crystal	system	method	remark	result
bare In0.5Ga0.5As(110)	surface As atom (bonded to Ga, and to O and Ru of the adsorbate; 1.5 Å above the adsorbate-free surface's top heavy atom) beside intact adsorbed RuO4, coverage 0.69 per nm²	r2SCAN on r2SCAN+rVV10 geometries	the alloy is an ordered stand-in; a bond of the surface opens; less sure, as electrons probably drifted into a level that the hole pulls down	QTAIM charge of As in the presence of the core hole, including the hole's charge 0.26 e
zinc-blende GaAs	Zn<sub>Ga</sub>-H<sub>i</sub> pair, charge 0, atom: As with 1 Zn at 2.38 Å and 3 Ga at 2.44 Å, 2.4 Å from the defect	DFT (r2SCAN)	-	As Bader charge q (ground state) -0.69 e; change in As Bader charge relative to the perfect crystal -0.02 e